Simulation summary

crystal, space group, case, method, remark, result
"InGaZnO4 (amorphous, low density, 5.24 g/cm³)", -, "O atom (bonded to 1 In, 1 Ga and 2 Zn; 2.87 Å from the defect) at an O vacancy (charge +2; the missing O was bonded to 2 In and 2 Zn; nearest metals In at 2.4 Å, Zn at 2.4 Å, Zn at 2.5 Å, In at 2.7 Å and Ga at 3.4 Å)", r²SCAN, such values missed their lab check; a learned potential made the glass, ¹⁷O quadrupole coupling C_Q (eQV_zz/h) 3.00 MHz; η (EFG) 0.08
amorphous indium-gallium oxide (1:5 In:Ga), -, "Ga atom (neighbours O at 1.83, 1.84, 1.85 and 1.87 Å; H at 2.13 Å; nearest metal Ga at 2.78 Å; 2.13 Å from the defect) at interstitial H (charge 0; as H on metal; nearest metals Ga at 2.1 Å, Ga at 2.2 Å, Ga at 2.9 Å, Ga at 2.9 Å and In at 3.1 Å)", LAK on r²SCAN geometries, a learned potential made the glass; the structure isn't a minimum in HSE06; this form is never the stable one in HSE06, s contribution to the local spin moment in the PAW sphere -0.006 electrons; spin-up minus spin-down p occupancy of the atom's PAW sphere -0.007 electrons; on-site d spin population (PAW sphere) 0.006 electrons
"one Ti atom on the otherwise adsorbate-free, distorted (100) surface of cubic TaN", -, unreacted with the surface, GGA-PBEsol, "the same calculation in r2SCAN+rVV10 missed its lab check; a soft, vacancy-free slab, unlike the real crystal", energy released on adsorbing a free atom from vacuum (positive if exothermic) 4.27 eV
TiN(100)-supported Rh_6 cluster (bare support), -, unreacted with the surface, r²SCAN+rVV10, "this method missed its lab check; a larger cell may hold a lower, longer shape", energy of the heaped or upright form less the flat-lying form -0.55 eV
a free-standing (111) film of 4 cation layers cut from cubic P-43m HfO2, -, "bare, held to its symmetry", one-shot HSE06 on r²SCAN+rVV10 orbitals and geometries, not checked against measurements; keeps its phase only while its symmetry is held; the k-mesh can miss a band edge, IP (surface with the higher vacuum level) 7.84 eV; IP (surface with the lower vacuum level) 7.79 eV; electron affinity referenced to the higher of the slab's two vacuum levels 2.10 eV; χ (surface with lower E_vac) 2.05 eV; theoretical energy band gap (counting any surface states) 5.7 eV
bare anatase TiO2(101), -, "ordered monolayer of the thiol C2H6S (R-SH → RS* + H*, R = ethyl, H* on a surface anion)", r²SCAN+rVV10 on rev-vdW-DF2 geometries, "not checked against measurements; a small difference, which magnifies errors; at one density or more, protons moved, so the layer isn't quite the equation's product", "ΔE per added molecule (2.58 → 3.45 molecules/nm², ΔE < 0 favorable) -0.9 eV; ΔE per added molecule (3.45 → 5.17 molecules/nm², ΔE < 0 favorable) -1.0 eV"
hexagonal B2Ta, #191, "copper diffusion via vacancies, on Ta's site, paired with a vacancy of Ta", PBEsol on r²SCAN geometries, not checked against measurements; activation energies built on it missed their lab check, "migration barrier within the (001) plane 5.49 eV; upper bound on the 3D migration barrier 8.40 eV; E_saddle,max (solute hops) − E_min (solute–vacancy pair) 5.49 eV"
bare Cu(111) surface, -, "RuO4 adsorbed on a full inhibitor layer of 3-hexyne (bound by hexyne → C6H9* + ½ H2; 2.7 per nm²), less one molecule per cell,, 1.48 nm² cell", transition-state theory on r²SCAN+rVV10, not checked against measurements; with estimated vibrations, Arrhenius activation energy for molecular desorption (250 °C) 3.47 eV; log10 of the desorption prefactor of the molecularly adsorbed species in s⁻¹ at 250 °C 17.0; decadic logarithm of the molecular desorption rate constant in s⁻¹ at 150 °C -24.4; decadic logarithm of the molecular desorption rate constant in s⁻¹ at 250 °C -16.4; decadic logarithm of the molecular desorption rate constant in s⁻¹ at 350 °C -11.1
amorphous SiO2 with 4.1 OH per nm², -, "RuO4 adsorbed on a full inhibitor layer of butanoic acid (bound by nPrCOOH + OH* → C4H7O2* + H2O; 3.4 per nm²), less one molecule per cell,, 1.45 nm² cell", transition-state theory on r²SCAN+rVV10, not checked against measurements; one patch of a glass that a learned potential made; the slab has a lower form; with estimated vibrations, Arrhenius activation energy for molecular desorption (250 °C) 0.47 eV; log10 of the desorption prefactor of the molecularly adsorbed species in s⁻¹ at 250 °C 15.4; decadic logarithm of the molecular desorption rate constant in s⁻¹ at 150 °C 9.8; decadic logarithm of the molecular desorption rate constant in s⁻¹ at 250 °C 10.9; decadic logarithm of the molecular desorption rate constant in s⁻¹ at 350 °C 11.6
NH2NH adsorbed on Ru(0001) precovered with 1.9 chd per nm², -, "1.59 nm² cell, chd: 1,3-cyclohexadiene", RPBE//rev-vdW-DF2, the same calculation in rev-vdW-DF2 missed its lab check on clean surfaces; the clean surface's cell may differ in width, ΔE_ads relative to the clean surface (positive = weaker adsorption) 0.45 eV
a-InGaZnO (In:Ga:Zn = 1:2:1), -, "O atom (bonded to 3 Ga; 2.97 Å from the defect) at an O vacancy holding two H (charge 0; as two H on metals; the missing O was bonded to 1 In, 2 Ga and 1 Zn; nearest metals Ga at 1.8 Å, Ga at 2.1 Å, In at 2.1 Å, Zn at 2.6 Å and Zn at 3.6 Å)", r²SCAN, not checked against measurements; a learned potential made the glass; with the core hole its sign may differ, initial-state ΔBE(O 1s) vs. the O mean in the defect-free film -0.04 eV; initial-state ΔBE(O 1s) vs. the same atom without the defect 0.10 eV
"CH3CO_ad → CH2CO_ad + H_ad on IrSi (011) (Si-terminated, axes b < a < c)", -, -, RPBE//rev-vdW-DF2, not checked against measurements, ΔE of reaction with adsorbates at infinite separation 0.43 eV